Simulation summary

formula & space group & method & result \\
\hline
CaAg$_{4}$Ga$_{2}$ & R$\bar{3}$m & r2SCAN & average partial charge on calcium by Bader partitioning 1.41 e; average partial charge on silver by Bader partitioning -0.29 e; average partial charge on gallium by Bader partitioning -0.12 e \\
Ba$_{3}$Zn$_{2}$In$_{3}$ & Cmcm & r2SCAN & average partial charge on barium by Bader partitioning 1.13 e; average partial charge on zinc by Bader partitioning -0.50 e; average partial charge on indium by Bader partitioning -0.80 e \\
FeRu$_{4}$Al$_{5}$ & P4/mmm & r2SCAN & average partial charge on iron by Bader partitioning -0.94 e; average partial charge on ruthenium by Bader partitioning -2.22 e; average partial charge on aluminum by Bader partitioning 1.97 e \\
Cu$_{2}$PdGeS$_{4}$ & I$\bar{4}$2m & r2SCAN & average partial charge on copper by Bader partitioning 0.60 e; average partial charge on palladium by Bader partitioning 0.32 e; average partial charge on germanium by Bader partitioning 1.33 e; average partial charge on sulfur by Bader partitioning -0.71 e \\
ordered Cs$_{0.25}$Rb$_{0.75}$H & I4/mmm & r2SCAN+rVV10 & average partial charge on cesium by Bader partitioning 0.74 e; average partial charge on rubidium by Bader partitioning 0.78 e; average partial charge on hydrogen by Bader partitioning -0.77 e \\
Pd$_{7}$InBi$_{2}$As$_{2}$ & C2/m & r2SCAN & average partial charge on palladium by Bader partitioning -0.28 e; average partial charge on indium by Bader partitioning 0.82 e; average partial charge on bismuth by Bader partitioning 0.48 e; average partial charge on arsenic by Bader partitioning 0.08 e \\
Pd$_{2}$Au$_{2}$Zn$_{5}$ & P$\bar{1}$ & r2SCAN & average partial charge on palladium by Bader partitioning -0.45 e; average partial charge on gold by Bader partitioning -0.61 e; average partial charge on zinc by Bader partitioning 0.42 e \\
Y$_{2}$Mg$_{2}$Ag & I4/mmm & r2SCAN & average partial charge on yttrium by Bader partitioning 1.33 e; average partial charge on magnesium by Bader partitioning -0.43 e; average partial charge on silver by Bader partitioning -1.79 e \\
SrIn$_{5}$Al & P4/mmm & r2SCAN & average partial charge on strontium by Bader partitioning 1.27 e; average partial charge on indium by Bader partitioning -0.33 e; average partial charge on aluminum by Bader partitioning 0.40 e \\
anti-CdCl2-type Cs$_{2}$O & R$\bar{3}$m & r2SCAN+rVV10 & average partial charge on cesium by Bader partitioning 0.71 e; average partial charge on oxygen by Bader partitioning -1.41 e \\
BaCuIrO6 (barium copper iridium oxide) & C2 & r2SCAN & average partial charge on barium by Bader partitioning 1.71 e; average partial charge on copper by Bader partitioning 1.37 e; average partial charge on iridium by Bader partitioning 2.40 e; average partial charge on oxygen by Bader partitioning -0.91 e \\
NbWRh6 & P-6m2 & r2SCAN & average partial charge on niobium by Bader partitioning 1.49 e; average partial charge on tungsten by Bader partitioning 1.09 e; average partial charge on rhodium by Bader partitioning -0.43 e \\
CeOs$_{2}$ & Fd$\bar{3}$m & r2SCAN & average partial charge on cerium by Bader partitioning 1.41 e; average partial charge on osmium by Bader partitioning -0.70 e \\
Ba$_{2}$Gd$_{2}$Si$_{4}$O$_{13}$ & C2/c & r2SCAN & average partial charge on barium by Bader partitioning 1.66 e; average partial charge on gadolinium by Bader partitioning 2.24 e; average partial charge on silicon by Bader partitioning 3.31 e; average partial charge on oxygen by Bader partitioning -1.62 e \\
Sc$_{3}$Zr$_{3}$RuTe$_{2}$ & P$\bar{6}$2m & r2SCAN & average partial charge on scandium by Bader partitioning 1.33 e; average partial charge on zirconium by Bader partitioning 0.77 e; average partial charge on ruthenium by Bader partitioning -2.71 e; average partial charge on tellurium by Bader partitioning -1.80 e \\
NaGaSeS & I212121 & r2SCAN+rVV10 & average partial charge on sodium by Bader partitioning 0.86 e; average partial charge on gallium by Bader partitioning 1.22 e; average partial charge on selenium by Bader partitioning -0.99 e; average partial charge on sulfur by Bader partitioning -1.09 e \\
Sc$_{3}$RhO & Cmcm & r2SCAN & average partial charge on scandium by Bader partitioning 1.41 e; average partial charge on rhodium by Bader partitioning -2.57 e; average partial charge on oxygen by Bader partitioning -1.54 e \\
YSc$_{3}$Au$_{4}$ & R$\bar{3}$m & r2SCAN & average partial charge on yttrium by Bader partitioning 1.75 e; average partial charge on scandium by Bader partitioning 1.65 e; average partial charge on gold by Bader partitioning -1.67 e \\
NiRu3As6P2 & P2/m & r2SCAN & average partial charge on nickel by Bader partitioning 0.14 e; average partial charge on ruthenium by Bader partitioning 0.09 e; average partial charge on arsenic by Bader partitioning -0.02 e; average partial charge on phosphorus by Bader partitioning -0.14 e \\
La$_{3}$Al$_{2}$Si$_{3}$ & Cmcm & r2SCAN & average partial charge on lanthanum by Bader partitioning 1.31 e; average partial charge on aluminum by Bader partitioning 0.83 e; average partial charge on silicon by Bader partitioning -1.86 e \\
Ba$_{2}$CrS$_{4}$ & Pnma & r2SCAN+rVV10 & average partial charge on barium by Bader partitioning 1.51 e; average partial charge on chromium by Bader partitioning 1.34 e; average partial charge on sulfur by Bader partitioning -1.09 e \\
HgZn(AsO$_{4}$)(OH) & Pnma & r2SCAN & average partial charge on mercury by Bader partitioning 1.15 e; average partial charge on zinc by Bader partitioning 1.43 e; average partial charge on hydrogen by Bader partitioning 0.62 e; average partial charge on arsenic by Bader partitioning 2.80 e; average partial charge on oxygen by Bader partitioning -1.20 e \\
Ca$_{4}$Au$_{5}$Zn$_{2}$ & P2/m & r2SCAN & average partial charge on calcium by Bader partitioning 1.43 e; average partial charge on gold by Bader partitioning -1.04 e; average partial charge on zinc by Bader partitioning -0.27 e \\
La$_{3}$YSc$_{4}$O$_{12}$ & Pm & r2SCAN & average partial charge on lanthanum by Bader partitioning 2.12 e; average partial charge on yttrium by Bader partitioning 2.23 e; average partial charge on scandium by Bader partitioning 2.07 e; average partial charge on oxygen by Bader partitioning -1.41 e \\
SrMg$_{2}$FeH$_{8}$ & P$\bar{3}$m1 & r2SCAN & average partial charge on strontium by Bader partitioning 1.55 e; average partial charge on magnesium by Bader partitioning 1.68 e; average partial charge on iron by Bader partitioning 0.11 e; average partial charge on hydrogen by Bader partitioning -0.63 e \\
La$_{2}$CoCuGe$_{4}$ & Amm2 & r2SCAN & average partial charge on lanthanum by Bader partitioning 1.51 e; average partial charge on cobalt by Bader partitioning -0.34 e; average partial charge on copper by Bader partitioning -0.31 e; average partial charge on germanium by Bader partitioning -0.59 e \\
Sr$_{2}$LaTi$_{2}$O$_{7}$ & Cm & r2SCAN+U & average partial charge on strontium by Bader partitioning 1.60 e; average partial charge on lanthanum by Bader partitioning 2.09 e; average partial charge on titanium by Bader partitioning 2.20 e; average partial charge on oxygen by Bader partitioning -1.39 e \\
Fe3Ni2Rh2 & C2/m & r2SCAN & average partial charge on iron by Bader partitioning 0.42 e; average partial charge on nickel by Bader partitioning -0.03 e; average partial charge on rhodium by Bader partitioning -0.61 e \\
Ag$_{9}$ZnIn$_{2}$ & P4/mmm & r2SCAN & average partial charge on silver by Bader partitioning -0.13 e; average partial charge on zinc by Bader partitioning 0.32 e; average partial charge on indium by Bader partitioning 0.44 e \\
CrGa$_{4}$ & Im$\bar{3}$m & r2SCAN & average partial charge on chromium by Bader partitioning 0.22 e; average partial charge on gallium by Bader partitioning -0.06 e \\
BaSrZn$_{2}$F$_{8}$ & I$\bar{4}$ & r2SCAN & average partial charge on barium by Bader partitioning 1.73 e; average partial charge on strontium by Bader partitioning 1.74 e; average partial charge on zinc by Bader partitioning 1.48 e; average partial charge on fluorine by Bader partitioning -0.80 e \\
Ba3Pd4Sn4 & Immm & r2SCAN & average partial charge on barium by Bader partitioning 1.27 e; average partial charge on palladium by Bader partitioning -0.89 e; average partial charge on tin by Bader partitioning -0.06 e \\